Calculated properties

Li2Ge3ON4 [P21]; r2SCAN+rVV10 with independent particles and HSE06's gap, at 589 nm; birefringence Δn at 589 nm for a photon energy below the direct gap: 0.026; refractive index at 589 nm (for photon energies below the direct gap): 2.09
tetragonal Ba1 Cu2 O2 [I41/amd, #141]; r2SCAN with independent particles and HSE06's gap, at 589 nm; birefringence Δn at 589 nm for a photon energy below the direct gap: 0.048; refractive index at 589 nm (for photon energies below the direct gap): 2.37
K2ZnGeS4 [P42/nnm]; r2SCAN+rVV10 with independent particles and HSE06's gap, at 589 nm; birefringence Δn at 589 nm for a photon energy below the direct gap: 0.004; refractive index at 589 nm (for photon energies below the direct gap): 2.24
tetragonal Br2 Cl1 K1 [P4/mmm, #123]; r2SCAN+rVV10 with independent particles and HSE06's gap, at 589 nm; birefringence Δn at 589 nm for a photon energy below the direct gap: 1.237
orthorhombic calcium metaborate [Pbcn, #60]; r2SCAN+rVV10 with independent particles and HSE06's gap, at 589 nm; birefringence Δn at 589 nm for a photon energy below the direct gap: 0.107; refractive index at 589 nm (for photon energies below the direct gap): 1.65
orthorhombic Cd1 Cs2 Se4 Ti1 [Fddd, #70]; r2SCAN with independent particles and HSE06's gap, at 589 nm; birefringence Δn at 589 nm for a photon energy below the direct gap: 0.129; refractive index at 589 nm (for photon energies below the direct gap): 2.22
orthorhombic Al1 P1 Se4 [I222, #23]; r2SCAN+rVV10 with independent particles and HSE06's gap, at 589 nm; birefringence Δn at 589 nm for a photon energy below the direct gap: 0.243; refractive index at 589 nm (for photon energies below the direct gap): 2.45
monoclinic F12 Hg3 Rb2 Sn2 [C2/m, #12]; r2SCAN+rVV10 with independent particles and HSE06's gap, at 589 nm; birefringence Δn at 589 nm for a photon energy below the direct gap: 0.647; refractive index at 589 nm (for photon energies below the direct gap): 1.93
BaSi2Se5 [Fd-3m]; r2SCAN+rVV10 with independent particles and HSE06's gap, at 589 nm; birefringence Δn at 589 nm for a photon energy below the direct gap: 0.000
alpha-SnO [P4/nmm]; r2SCAN with independent particles and HSE06's gap, at 589 nm; birefringence Δn at 589 nm for a photon energy below the direct gap: 0.284; refractive index at 589 nm (for photon energies below the direct gap): 2.85
tetragonal Cl5 Cs1 Sn2 [I4/mcm, #140]; r2SCAN+rVV10 with independent particles and HSE06's gap, at 589 nm; birefringence Δn at 589 nm for a photon energy below the direct gap: 0.091; refractive index at 589 nm (for photon energies below the direct gap): 2.09
tetragonal In5 K3 Se8 [P422, #89]; r2SCAN+rVV10 with independent particles and HSE06's gap, at 589 nm; birefringence Δn at 589 nm for a photon energy below the direct gap: 0.188; refractive index at 589 nm (for photon energies below the direct gap): 2.79
orthorhombic Ni3 Rb2 S4 [Fmmm, #69]; r2SCAN+rVV10 with independent particles and HSE06's gap, at 589 nm; birefringence Δn at 589 nm for a photon energy below the direct gap: 0.134; refractive index at 589 nm (for photon energies below the direct gap): 2.64
Tc2O5F4 [P-1]; r2SCAN+rVV10 with independent particles and HSE06's gap, at 589 nm; birefringence Δn at 589 nm for a photon energy below the direct gap: 0.397; refractive index at 589 nm (for photon energies below the direct gap): 2.35
K4ZrTe3Se [Pnma]; r2SCAN+rVV10 with independent particles and HSE06's gap, at 589 nm; birefringence Δn at 589 nm for a photon energy below the direct gap: 0.093; refractive index at 589 nm (for photon energies below the direct gap): 2.26
tetragonal F9 Hg6 P1 Te4 [I4/m, #87]; r2SCAN with independent particles and HSE06's gap, at 589 nm; birefringence Δn at 589 nm for a photon energy below the direct gap: 0.077; refractive index at 589 nm (for photon energies below the direct gap): 2.43